Computed values

Within PBE, CuPdNiZn (space group F-43m) (remark: doubtful) is found to have a density of electronic states g(E) within roughly 0.2 eV on either side of the Fermi level of 0.242 states/eV per atom. When DyAl2 (Fd-3m) is measured, the ordered moment is 9.5 μB (C15, for Dy, neutron diffraction). MgCu2-type DyAl2 was studied in WC, where its density of electronic states g(E) within roughly 0.2 eV on either side of the Fermi level equals 4.818 states/eV per atom, its spin polarisation of the electronic states near the Fermi level equals -86.01 % and its maximum local spin moment equals 4.797 Bohr magnetons.